Simulation summary

Formula & Case & Theory & Remark & Infrared intensity per cell, sum of the two in-plane polarizations [km/mol] \\
\hline
amorphous SiO2 with 4.1 OH per nm² & band of the Si-O stretch of O bonded to Hf and Si (mixed with the symmetric Hf-O stretch of O bonded to Hf and Si; motion of the slab's own bonds; the higher in wavenumber of 2 such; one mode per cell) at the reacting site before the step (O)2HfCl2* + H2O → (O)2HfCl(OH)* + HCl (earlier: HfCl4 binds at O-H and loses Cl as HCl, then the grafted group loses Cl as HCl to another O-H), 1.5 nm² cell & DFT (PBEsol) & not checked against measurements; one small patch, and a learned potential made the glass; rough, from few k-points & 290 \\